| Formula | Space group | Method | Remark | Result |
|---|---|---|---|---|
| RhCuAl4 | #97 | PET-MAD-S 1.6 (machine-learned potential) | - | second-order elastic constant C44 20.72 GPa |
| SnSi5 | P3m1 | PET-OMAD-S (machine-learned potential) | - | second-order elastic constant C44 32.33 GPa; VRH Poisson's ratio 0.285; theoretical Vickers hardness (Hv, empirical model) 5.731 GPa; longitudinal sound speed in the polycrystalline material 6.244 km/s; transverse acoustic velocity vT in polycrystalline form 3.424 km/s; elastic Debye temperature θD 404.7 K |
| KLuF4 | #166 | DFT (PBEsol) | - | second-order elastic constant C44 30.26 GPa; VRH Poisson's ratio 0.275; longitudinal sound speed in the polycrystalline material 4.327 km/s; transverse acoustic velocity vT in polycrystalline form 2.412 km/s; elastic Debye temperature θD 322.6 K |
| Ba3Sr3Pb2O2 | #115 | DFT (PBE) | doubtful | second-order elastic constant C44 29.39 GPa; VRH Poisson's ratio 0.206 |